Q: What does SCAN give for alpha-quartz SiO2 [P3221] (remark: doubtful: it includes the strain energy of another functional's geometry)?
A: The energy per atom referenced to the C2221 structure is -9.34 meV atom⁻¹.